Computed values

monoclinic Y2Zr3Ir2 (space group C2/m) by r²SCAN => absorption of a small sphere in water (400 to 700 nm) 16 μm²/μm³, absorption of a small sphere in water (700 to 1350 nm) 5.4 μm²/μm³
Rh2IrGe4 (space group C2/m) by r²SCAN => interband ε2 (0.5 eV) 22, interband ε2 (0.75 eV) 13, interband ε2 (1 eV) 10, interband ε2 (1.25 eV) 9.6, interband ε2 (1.5 eV) 14, interband ε2 (2 eV) 17